Computed values

Al$_8$As$_3$P$_4$Sb [P3m1, No. 156] was studied in r2SCAN+rVV10, where its mean electron effective mass equals 0.39 m_e. BLiO$_4$Sn [I$\bar{4}$, No. 82] was studied in LAK, where its mean electron effective mass equals 0.53 m_e. Within DFT-PBEsol, Al$_7$As$_3$P$_2$Sb$_2$ [R3m, No. 160] is found to have a mean electron effective mass of 0.34 m_e. BaF$_6$KLa [P3, No. 143] was studied in DFT (LDA), where its mean electron effective mass equals 1.69 m_e.